r2SCAN+rVV10 run on Ba3As4O (space group P21/c) finished: per-atom electron population of the occupied Ba(5p) states = 5.9, occupied Ba 5p band center relative to the valence band maximum = -12.88 eV, per-atom electron population of the occupied As(4s) states = 1.7, occupied As 4s band center relative to the valence band maximum = -10.36 eV, per-atom electron population of the occupied As(4p) states = 3.8, occupied As 4p band center relative to the valence band maximum = -2.35 eV